Calculated properties

r²SCAN+rVV10 gives monoclinic Y₂Si₂O₇ in P2₁/m a net magnetic moment μ of 0.00 Bohr magnetons per atom.

DFT-PBEsol predicts that tetragonal Sc₈C₅H₃ in P4̄m2 has a net magnetic moment μ of 0.00 Bohr magnetons per atom.

DFT-r2SCAN gives tetragonal Sc₃Ga₄Al₇ in P4/mmm a net magnetic moment μ of 0.00 Bohr magnetons per atom.

DFT-r2SCAN gives orthorhombic LuMg₂ in Cmcm (remark: the magnetic order is undecided) a net magnetic moment μ of 0.10 Bohr magnetons per atom.

r²SCAN+rVV10 predicts that orthorhombic TlAgHg₂S₄ in Pmn2₁ has a net magnetic moment μ of 0.00 Bohr magnetons per atom.

r²SCAN+U predicts that tetragonal CdNi₄O₅ in P4/nmm has a net magnetic moment μ of 0.00 Bohr magnetons per atom.

DFT-r2SCAN predicts that monoclinic CaY₅RuIr₃Ge₂Si₄ in Cm has a net magnetic moment μ of 0.00 Bohr magnetons per atom.

DFT-r2SCAN predicts that Ca15PoS14 in P63/mmc has a net magnetic moment μ of 0.00 Bohr magnetons per atom.

DFT-r2SCAN predicts that orthorhombic Y₃Co₇Au₂ in Pmma (remark: the magnetic order is undecided) has a net magnetic moment μ of 0.91 Bohr magnetons per atom.

DFT-r2SCAN predicts that Ti9Ta3Pd2Au14C8 in P-3m1 has a net magnetic moment μ of 0.00 Bohr magnetons per atom.

r²SCAN+rVV10 predicts that rock-salt LuN has a net magnetic moment μ of 0.00 Bohr magnetons per atom.

DFT-r2SCAN gives monoclinic Cd₃O₂S in Cc a net magnetic moment μ of 0.00 Bohr magnetons per atom.

HSEsol predicts that Zn8Ge3SiO16 in P-4m2 has a net magnetic moment μ of 0.00 Bohr magnetons per atom.

DFT-r2SCAN gives trigonal NaLuF₄ in P3 a net magnetic moment μ of 0.00 Bohr magnetons per atom.

DFT-r2SCAN predicts that orthorhombic FeCoSi in Pnma has a net magnetic moment μ of 1.14 Bohr magnetons per atom.

r²SCAN+D4 gives Bi2SeS2 in Pnma a net magnetic moment μ of 0.00 Bohr magnetons per atom.

DFT-r2SCAN predicts that trigonal Mg₆Zr₂C in P3̄m1 has a net magnetic moment μ of 0.00 Bohr magnetons per atom.

rev-vdW-DF2 predicts that Cs2Y2S3 in R-3m has a net magnetic moment μ of 0.00 Bohr magnetons per atom.

HSE06+D3 gives orthorhombic Si₂H₂S₃ in Pnma a net magnetic moment μ of 0.00 Bohr magnetons per atom.

DFT-r2SCAN predicts that Tl4RhNb3O14 in R-3m has a net magnetic moment μ of 0.00 Bohr magnetons per atom.

DFT-r2SCAN predicts that orthorhombic HfVO₄ in Cmmm has a net magnetic moment μ of 0.00 Bohr magnetons per atom.

DFT-r2SCAN predicts that cubic Hf₃Cu₂Ag in Fd3̄m has a net magnetic moment μ of 0.00 Bohr magnetons per atom.

DFT-r2SCAN predicts that trigonal Hf₃Nb₃Mo₃C₈ in P31m has a net magnetic moment μ of 0.00 Bohr magnetons per atom.

DFT-r2SCAN gives TaS2Br2 in Fddd a net magnetic moment μ of 0.00 Bohr magnetons per atom.

r²SCAN+rVV10 predicts that Cs3Lu2Sc7Te12 in C2/m has a net magnetic moment μ of 0.00 Bohr magnetons per atom.

r²SCAN+rVV10 gives cubic MgRh₂Si in Fm3̄m a net magnetic moment μ of 0.00 Bohr magnetons per atom.

DFT-r2SCAN gives tetragonal LaScSb in I4/mmm a net magnetic moment μ of 0.60 Bohr magnetons per atom.

DFT-r2SCAN gives trigonal Na₃W₇N₁₂ in P3̄1m a net magnetic moment μ of 0.00 Bohr magnetons per atom.

DFT-r2SCAN gives tetragonal Ba₃SnS₅ in P4/ncc a net magnetic moment μ of 0.00 Bohr magnetons per atom.

r²SCAN+U predicts that CuCo2O4H in P321 has a net magnetic moment μ of 0.00 Bohr magnetons per atom.

DFT-r2SCAN predicts that AgO2 in Pa-3 has a net magnetic moment μ of 0.00 Bohr magnetons per atom.

r²SCAN+U+rVV10 predicts that monoclinic W₃Re₂O₁₆ in C2 has a net magnetic moment μ of 0.00 Bohr magnetons per atom.